First-principles data

Formula & Space group & Functional & E$_{form}$ [eV/atom] \\
\hline
FeCrWO$_{6}$ & P312, no. 149 & r2SCANh & -2.18 \\